DFT results

* Y-Ti-Pt compound YTiPt2 [P4/mmm], same cell size and shape as YHfPt2: PBEsol bulk modulus K 104 GPa
* MnPbSb2O8 [Cmmm]: r2SCAN bulk modulus K 147 GPa
* Nb2CoSi3 [Cmmm]: PET-OMat-S (machine-learned potential) bulk modulus K 157 GPa
* In4N2AsSb [Pmm2]: PBEsol bulk modulus K 76 GPa